Computed values

Task: estimate the DFT (r2SCAN) result for iron monoselenide (FeSe) (P4_2/mnm, no. 136).
Answer: formation energy per atom -0.30 eV per atom
When FeSe (P4/nmm) is measured, the formation enthalpy is -75.3 kJ/mol (298 K).

Q: What does r2SCAN+U+rVV10 give for manganous oxide (MnO) (P4/nmm, no. 129)?
A: The formation energy per atom is -1.70 eV per atom.
Measurements on MnO (cubic, Fm-3m) find a formation enthalpy of -385 kJ/mol (298 K).

Q: What does DFT (r2SCAN) give for Fe5Pd (P4/nmm, no. 129)?
A: The formation energy per atom is -0.05 eV per atom.

Q: What does r2SCAN+rVV10 give for Sr2HgSn (P4/mmm)?
A: The formation energy per atom is -0.70 eV per atom.

Task: estimate the DFT (r2SCAN) result for CaSi2Sb (P2/c, no. 13).
Answer: formation energy per atom -0.42 eV per atom

Q: What does r2SCAN+rVV10 give for PtSnS2 (Pmc2_1, no. 26) (no spin)?
A: The formation energy per atom is -0.48 eV per atom.

Q: What does r2SCAN+rVV10 give for NiCo3S4 (R3m)?
A: The formation energy per atom is -0.42 eV per atom.

Q: What does r2SCAN+rVV10 give for CoMn2S3 (I-42d, no. 122)?
A: The formation energy per atom is -0.89 eV per atom.